Computed values

Calculations on Mg3NiPd2Ga3 (space group #189) with DFT (LDA) (remark: doubtful) yield a mean density of states in a window of roughly ±0.4 eV centred on EF of 0.394 states/eV per atom.

With DFT-PBEsol, we obtain for Ca3SiS (space group #74) a Debye temperature (elastic) of 310.9 K.

With BEEF-vdW, we obtain for neutral antisite titanium on the tungsten sublattice (TiW) in TiNbWN3 (space group #156) (24 atoms/cell) a mean density of states in a window of roughly ±0.4 eV centred on EF of 0.340 states/eV per atom.

With DFT-HSE06, we obtain for FeCoNi3 (space group P3m1) a mean density of states in a window of roughly ±0.4 eV centred on EF of 0.459 states/eV per atom, a spin polarization near EF of -55.56 % and a maximum spin magnetic moment on a single atom of 3.117 μB.

With DFT-r2SCAN, we obtain for a (010)-oriented Y3Sc7 surface (space group #12) (slab thickness = 7.0 Å) a specific surface energy of 1.13 J m-2.

Calculations on LaFe2Si (space group R-3m) with DFT-PBEsol yield a bulk modulus of 112 GPa.

Calculations on P substituting for O (site 3 of 4) in LiHZnCO4 (space group Pmn21) (1 in 16) with DFT (LDA) yield a net magnetic moment of the simulation cell (spin only) of 1 μB and a maximum spin magnetic moment on a single atom of 0.684 μB.

With DFT-r2SCAN, we obtain for a (10-10)-oriented FeCo2 surface (space group #164) (slab thickness = 10.2 Å) a magnetic moment of 2.26 Bohr magnetons per atom.

With DFT-r2SCAN, we obtain for Ta5NbS8 (space group #6) a volumetric mass density of 7.718 g cm⁻³, a mean nearest-neighbour distance of 2.477 Å, a lattice parameter a of 9.648 Å, a b of 3.342 Å, a unit-cell edge length c of 9.659 Å and a conventional unit-cell parameter β of 120.0 degrees.

With DFT (LDA), we obtain for SnGeSe2S (space group #4) a calculated E_gap of 0.95 eV.

Calculations on neutral nitrogen in an interstitial position (N_{i}) in Ta2PdC (space group #166) (pure-element reservoirs, 28-atom supercell) with DFT-r2SCAN yield a defect formation enthalpy ΔHf of -0.20 eV.

Calculations on a (11-20)-oriented PbSn2S3 surface (space group #164) (slab thickness = 8.2 Å) with r2SCAN+rVV10 yield an IP of 4.59 eV.